Computed values

## oxidation of the Si-Si bond in the silicon cluster model SiH(SiH3)(OH)-SiH3 by aqueous H2O2/NH3, microsolvated by 3 additional waters, 1 M etchant with its components preassociated, oxidation via a stepwise route
ωB97M-V/SMD//B3LYP-D4 results
remark: this method missed its lab check; the change with temperature is unreliable
maximum Gibbs energy rise from the reactants or any minimum to a later transition state at 80 °C: 59.5 kJ mol⁻¹
log10 of the pseudo-first-order Eyring rate constant per bond in s⁻¹ at 80 °C and 1 mol/L preassociated etchant: 4.1

## the aqueous oxidation of the Si-H bond of Si-H at a corner of a ten-atom cage cut from silicon and capped with H, as on a (111) face (a cluster model of silicon) by H2O2 with HCl, 3 further explicit waters, etchant at 1 mol/L, its parts already together, one-step oxidation
ωB97M-V/SMD//B3LYP-D4 results
remark: this method missed its lab check; the change with temperature is unreliable; B3LYP-D4 and ωB97M-V disagree, so the saddle may be misplaced; probably too high, as this functional overestimates saddles with a long O-O bond
maximum Gibbs energy rise from the reactants or any minimum to a later transition state at 80 °C: 149.4 kJ mol⁻¹
log10 of the pseudo-first-order Eyring rate constant per bond in s⁻¹ at 80 °C and 1 mol/L preassociated etchant: -9.2

## Ge(OH)3-OSiH3 + H2O (aqueous Ge–O cleavage, SiGe oxide cluster model), in neat water with 2 additional explicit waters, associative route
ωB97M-V/SMD//B3LYP-D4 results
remark: this method missed its lab check; the change with temperature is unreliable
maximum Gibbs energy rise from the reactants or any minimum to a later transition state at 80 °C: 74.2 kJ mol⁻¹
log10 of the Eyring rate constant per bond (s⁻¹) in pure water at 80 °C: 1.9
maximum Gibbs energy rise from the reactants or any minimum to a later transition state at 160 °C: 91.4 kJ mol⁻¹
log10 of the Eyring rate constant per bond (s⁻¹) in pure water at 160 °C: 1.9

## SiH3-SiH3 as a silicon cluster model, Si-Si bond oxidized by H2O2(aq), multistep oxidation in 1 M etchant with 6 extra explicit solvent waters
ωB97M-V/SMD//B3LYP-D4 results
remark: this method missed its lab check; the change with temperature is unreliable
maximum Gibbs energy rise from the reactants or any minimum to a later transition state at 80 °C: 138.7 kJ mol⁻¹
log10 of the per-bond transition state theory rate in s⁻¹ at 80 °C in 1 M etchant: -7.6

## oxidation of the Si-Si bond in the silicon cluster model Si(SiH3)3-SiH3 by aqueous H2O2/HCl, 3 extra explicit H2O, preassociated etchant at 1 mol/L, concerted oxidation
ωB97M-V/SMD//B3LYP-D4 results
remark: this method missed its lab check; the change with temperature is unreliable
maximum Gibbs energy rise from the reactants or any minimum to a later transition state at 80 °C: 138.3 kJ mol⁻¹
log10 of the pseudo-first-order Eyring rate constant per bond in s⁻¹ at 80 °C and 1 mol/L preassociated etchant: -7.6

## Ta–O bond cleavage in TaO(OH)2-OTaO(OH)2 (a cluster model of Ta2O5) by HF2⁻ in aqueous solution, 1 supplementary explicit water, [etchant] 1 mol/L, the new group coordinating to the metal as the first step
ωB97M-V/SMD//B3LYP-D4 results
remark: this method missed its lab check; the change with temperature is unreliable; the metal has fewer neighbors than in many solids, so may react far more easily than its film; the metal may hold too few waters; with so few waters the barrier may be far off; ωB97M-V's barriers on metals are below measured ones; forms with a further bridge, which can be much lower, were left out
maximum Gibbs energy rise from the reactants or any minimum to a later transition state at 80 °C: 61.2 kJ mol⁻¹
log10 of the per-bond transition state theory rate in s⁻¹ at 80 °C in 1 M etchant: 3.8

## H3PO4/H3O⁺ etching step on Si(OH)2-O in the Si(OH)2O(SiH2O)3 ring model of SiO2, cleaving its Si-O bond in water, extra explicit H2O: 3, etchant: 1 mol/L, preassociated, mechanism: associative
ωB97M-V/SMD//B3LYP-D4 results
remark: this method missed its lab check; the change with temperature is unreliable
maximum Gibbs energy rise from the reactants or any minimum to a later transition state at 80 °C: 83.0 kJ mol⁻¹
log10 of the pseudo-first-order Eyring rate constant per bond in s⁻¹ at 80 °C and 1 mol/L preassociated etchant: 0.6
maximum Gibbs energy rise from the reactants or any minimum to a later transition state at 160 °C: 101.6 kJ mol⁻¹
log10 of the pseudo-first-order Eyring rate constant per bond in s⁻¹ at 160 °C and 1 mol/L preassociated etchant: 0.7

## Si–Si bond cleavage in the silicon cluster model SiF3-SiF3 by HF in water, 3 additional explicit H₂O, etchant at 1 mol L⁻¹, associative reaction path
ωB97M-V/SMD//B3LYP-D4 results
remark: this method missed its lab check; the change with temperature is unreliable; rough, as its top isn't a saddle
maximum Gibbs energy rise from the reactants or any minimum to a later transition state at 80 °C: 59.6 kJ mol⁻¹
log10 of the per-bond transition state theory rate in s⁻¹ at 80 °C in 1 M etchant: 4.1

## HF-induced Ge-Ge bond breaking in Ge(OH)F2-GeH3 (a germanium cluster model) in water, 3 additional explicit H₂O, etchant at 1 mol L⁻¹, associative reaction path
ωB97M-V/SMD//B3LYP-D4 results
remark: this method missed its lab check; the change with temperature is unreliable; ωB97M-V's barriers for Ge and SiGe are far above those from measured etch rates
maximum Gibbs energy rise from the reactants or any minimum to a later transition state at 80 °C: 209.4 kJ mol⁻¹
log10 of the per-bond transition state theory rate in s⁻¹ at 80 °C in 1 M etchant: -18.1

## H3O⁺-assisted cleavage of the Sn–N bond in SnF3-NHSn(OH)3 (a model cluster for the oxidized tin nitride surface) by HF in water, microsolvated by 3 additional H2O, c(preassociated etchant) = 1 mol/L, entering ligand first adds to the metal center
ωB97M-V/SMD//B3LYP-D4 results
remark: this method missed its lab check; the change with temperature is unreliable; the metal has fewer neighbors than in many solids, so may react far more easily than its film; the metal may hold too few waters; ωB97M-V's barriers on metals are below measured ones; forms with a further bridge, which can be much lower, were left out
maximum Gibbs energy rise from the reactants or any minimum to a later transition state at 80 °C: 87.5 kJ mol⁻¹
log10 of the pseudo-first-order Eyring rate constant per bond in s⁻¹ at 80 °C and 1 mol/L preassociated etchant: -0.1

## aqueous cleavage of the Si-O bond of Si(OH)-O at a corner of the cube Si8O12, whose other corners bear H (a cluster model of SiO2) by HF with H3O⁺, extra explicit H2O: 3, etchant: 1 mol/L, preassociated, mechanism: associative
ωB97M-V/SMD//B3LYP-D4 results
remark: this method missed its lab check; the change with temperature is unreliable
maximum Gibbs energy rise from the reactants or any minimum to a later transition state at 80 °C: 82.9 kJ mol⁻¹
log10 of the pseudo-first-order Eyring rate constant per bond in s⁻¹ at 80 °C and 1 mol/L preassociated etchant: 0.6

## the aqueous cleavage of the Ge-N bond of GeF3-NHGe(OH)3 (a cluster model of the oxidised surface of a nitride of Ge) by HF, 3 further explicit waters, etchant at 1 mol/L, associative path
ωB97M-V/SMD//B3LYP-D4 results
remark: this method missed its lab check; the change with temperature is unreliable
Δ‡G at 80 °C (greatest increase from the reactants or any preceding local minimum, counting those off the path): 57.3 kJ mol⁻¹
log10 of the per-bond transition state theory rate in s⁻¹ at 80 °C in 1 M etchant: 4.4